HSE06-D3(BJ)//r²SCAN+rVV10 with a ωB97M-V cluster correction run on chlorine-terminated Si(001)-2×1 surface, reaction H(g) + Cl* → HCl(g) (abstraction by a radical) at a surface Ge atom next to Ge, 2.36 nm² supercell (remark: r2SCAN+rVV10 missed its lab check on barriers) finished: activation barrier (from the adsorbed state) = 0.25 eV, transition-state energy (relative to the separated reactants) = 0.26 eV, reverse barrier (from the adsorbed products) = 1.44 eV, overall barrier (largest rise from any state to a later one, desorption included) = 0.28 eV
HSE06-D3(BJ)//r²SCAN+rVV10 run on clean Si(001)-2x1 with its in-plane lattice constant changed by −1.5%, reaction GeH4(g) → GeH3* + H* (dissociative adsorption) at the two atoms of one dimer (bare Si and bare Si), 2.29 nm² supercell (remark: r2SCAN+rVV10 missed its lab check on barriers) finished: activation barrier (from the adsorbed state) = 0.37 eV, transition-state energy (relative to the separated reactants) = -0.18 eV, reverse barrier = 2.26 eV
RPBE//r²SCAN+rVV10 run on α-cristobalite SiO₂(101) with single silanols (one OH per surface Si) at 4.9 per nm², reaction O-SiH(NMe2)2* + H2O2 → O-Si(NMe2)2(OH)* + H2O (oxidant's insertion; following O-H* + SiH(NMe2)3 → O-SiH(NMe2)2* + HNMe2; the grafted Si is bonded to one O of the surface), 1.63 nm² supercell (remark: not checked against measurements) finished: activation barrier (from the adsorbed state) = 0.67 eV, transition-state energy (relative to the separated reactants) = 0.50 eV, reverse barrier (from the adsorbed products) = 5.11 eV
HSE06-D3(BJ)//r²SCAN+rVV10 with a CCSD(T) cluster correction run on β-phase Si₃N₄(0001) with surface group densities of 6.0 nm⁻² (NH₂) and 6.0 nm⁻² (NH), reaction N-SiH2(NEt2)* + H → N-SiH2* + HNEt2 (ligand's removal by a hydrogen atom; following N-H* + SiH2(NEt2)2 → N-SiH2(NEt2)* + HNEt2; the grafted Si is bonded to one NH of the surface), 1.50 nm² supercell (remark: not checked against measurements; the saddle covers only part of the step) finished: activation barrier (from the adsorbed state) = 0.54 eV, transition-state energy (relative to the separated reactants) = 0.55 eV
HSE06-D3(BJ)//r²SCAN+rVV10 run on otherwise H-covered AlN(0001), reaction NH2* + H* → NH3(g) (recombinative desorption) at two neighbouring top atoms (Al-NH2 and Al-H), H on three top atoms in four, 1.00 nm² cell (remark: r2SCAN+rVV10 missed its lab check on barriers; the path was followed in a higher electronic state; the surface rearranged as it relaxed) finished: activation barrier = 2.62 eV, reverse barrier (from the adsorbed products) = 0.75 eV, overall barrier (largest rise from any state to a later one, desorption included) = 4.27 eV
HSE06-D3(BJ)//r²SCAN+rVV10 run on HfO₂(1̄11) (monoclinic, fluorinated surface, 18.3 F/nm²), etch step *HfF4 + HCl(g) → *HfF4-Cl + H (on 1 O) (HCl splitting its H-Cl bond), initial bond lengths at one Hf site: Hf–O 1.96, 1.98, 2.22 Å, Hf–F 2.01, 2.05, 2.14, 2.34 Å, cell area 1.31 nm² (remark: not checked against measurements; the surface is metastable, as it has a lower form) finished: activation barrier (from the adsorbed state) = 1.17 eV, transition-state energy (relative to the separated reactants) = 0.74 eV, reverse barrier = 0.08 eV, overall barrier (largest rise from any state to a later one) = 1.17 eV
r²SCAN+rVV10 run on hydrogen-passivated silicon (001) 2×1 surface with one buried C atom just under the reaction site, reaction H* + H* → H2(g) (recombinative desorption) at the two atoms of one dimer (Si-H and Si-H), 2.36 nm² supercell (remark: this method missed its lab check on barriers) finished: activation barrier = 2.66 eV, reverse barrier (from the adsorbed products) = 0.46 eV
HSE06-D3(BJ)//r²SCAN+rVV10 run on amorphous Al₂O₃ with 7.2 OH/nm², reaction OH* + Si(nBu)(OH)3 → C4H11O3Si* + H2O (Si(nBu)(OH)3 = butyltrihydroxysilane), surface cell area 1.11 nm² (remark: r2SCAN+rVV10 missed its lab check on barriers; one patch of a glass that a learned potential made; the slab has a lower form) finished: activation barrier (from the adsorbed state) = 0.56 eV, transition-state energy (relative to the separated reactants) = -1.49 eV